DFT results

With BEEF-vdW, we obtain for trigonal Pb2 S1 Se2 Sn1 (space group P-3m1) a V/N of 29.2 Å3/atom. With PET-OMat-S (machine-learned potential), we obtain for BaAu2P4 (space group I4/mmm) a formation energy of -0.39 eV atom⁻¹. With r²SCAN, we obtain for orthorhombic Al1 Zn2 (space group Cmmm) a length of lattice vector a of 3.905 Å, a lattice constant b of 11.79 Å, a lattice parameter c of 3.916 Å, a ρ of 5.812 g/cm^3 and an average nearest-neighbor distance of 2.756 Å. With PET-MAD-S 1.6 (machine-learned potential), we obtain for Hg4SSeTe2 (space group P-42m) an incompressibility of 44 GPa. Calculations on rhombohedral B4 Ga1 N4 P1 (space group R3m) with r²SCAN yield a V/N of 8.1 Å3/atom. With GGA-PBEsol, we obtain for tetragonal Cd1 K2 S4 Si1 (space group I-42m) (remark: without LO-TO splitting) a top zone-centre optical mode of 489 cm⁻¹. With GGA-PBEsol, we obtain for orthorhombic Bi1 Li2 Rb4 Sb1 (space group Amm2) (uniaxially strained by +1.5% along [001]) a V/N of 39.4 Å3/atom. With GGA-PBEsol, we obtain for rhombohedral Ag1 Ge1 P1 (space group R3m) (lattice fixed to that of AuGeP) a minimum optical phonon frequency ω_min at the Γ point (imaginary modes negative) of 59.23 cm⁻¹. With r2SCANh+SOC, we obtain for rhombohedral Al7 As5 P1 Sb1 (space group R3m) (lattice fixed to that of Ga7PAs5Sb) a calculated band-gap energy of 0.94 eV. With WC, we obtain for orthorhombic Co4 Ni1 (space group Immm) (under biaxial strain of +2.4% in the (100) plane) a near-Fermi-level density of states (DOS, window half-width ≈ 0.2 eV) of 1.167 states/eV per atom, a spin polarisation near the Fermi level of -73.74 % and a largest local magnetic moment (spin contribution) of 1.748 μB. With PBEsol on HSE06 bands with spin–orbit coupling, we obtain for tetragonal N2 Si1 Zn1 (space group I-42d) (2.5 GPa) a mean mobility of electrons over crystal directions at 300 K of 409.6 cm² V⁻¹ s⁻¹, a basal-plane electron mobility at 300 K of 459.7 cm² V⁻¹ s⁻¹, a μn (∥ c, T = 300 K) of 309.4 cm² V⁻¹ s⁻¹, a hole mobility at 300 K averaged over x, y and z of 47.02 cm² V⁻¹ s⁻¹, a hole mobility perpendicular to the c axis at 300 K of 48.21 cm² V⁻¹ s⁻¹ and a c-axis hole mobility at 300 K of 44.65 cm² V⁻¹ s⁻¹. With r2SCAN+D4, we obtain for orthorhombic Ba1 Br5 Sb1 Sr3 (space group Imm2) (under biaxial strain of -0.8% in the (010) plane) a ⟨ε∞⟩ of 3.886 and an isotropically averaged refractive index n(λ → ∞) of 1.971. Calculations on cubic Co1 Mn1 (space group Pm-3m) ((110)-plane biaxial strain: +3.6%, cell clamped out of plane) with HSE (remark: doubtful; without LO-TO splitting) yield a top zone-centre optical mode of 232 cm⁻¹. Calculations on CoAl2Si (space group P63/mmc) with HSE yield a V/N of 13.0 Å3/atom. Calculations on NaInSiF6 (space group P312) with LDA yield a hole conductivity effective mass (directional harmonic mean) of 1.337 m0. Calculations on Mg5S4Te (space group I-4m2) (+2.25% biaxial strain in the (001) plane) with r²SCAN yield a strain energy per atom of 3.323 meV per atom and a direction-averaged in-plane stress σip (positive for tension) of 0.930 GPa. With GGA-PBEsol, we obtain for hexagonal Lu1 N4 Sc3 (space group P-6m2) a V/N of 13.8 Å3/atom. With HSE, we obtain for hexagonal In1 Pd6 Sb1 (space group P-6m2) a near-Fermi-level density of states (DOS, window half-width ≈ 0.2 eV) of 0.290 states/eV per atom. Calculations on PSF3 (space group Pmn21) with optPBE-vdW yield a hole conductivity effective mass (directional harmonic mean) of 2.160 m0, a Voigt–Reuss–Hill shear modulus of 5.92 GPa, an aggregate Young's modulus Y (VRH) of 14.81 GPa and a Poisson's ratio (Voigt–Reuss–Hill average) of 0.250. Calculations on tetragonal Mn1 Te2 Zn1 (space group P-4m2) with LDA+U yield a V/N of 26.9 Å3/atom. Calculations on rhombohedral Cd2 Cu5 O7 (space group R3m) with GGA-PBEsol yield a V/N of 12.2 Å3/atom. With HSE, we obtain for tetragonal ordered Sc0.5Al0.5N (space group I41/amd) ((110)-plane biaxial strain: -4.5%, cell clamped out of plane) a calculated band-gap energy of 1.74 eV. Calculations on Zn3Si (space group Cmmm) (on the lattice of Cu3Si) with r2SCAN+SOC yield a near-Fermi-level density of states (DOS, window half-width ≈ 0.2 eV) of 0.246 states/eV per atom. Calculations on orthorhombic Cd4 S1 Se1 Te2 (space group Amm2) with HSE yield an electron effective mass of 0.12 m0.